Simulation summary

We ran PBEsol on aluminum-site silicon (site 2 of 2) in Ag3CuAl2 in P3m1 (1 out of 8) and found that its substitutional energy is 0.52 eV.
We ran MACE-MPA-0 (machine-learned potential) on germanium-site silicon (next to 6 Os and 3 Sc) in ScOsGe in P-62m (1 out of 9) and found that its substitutional energy is -1.18 eV.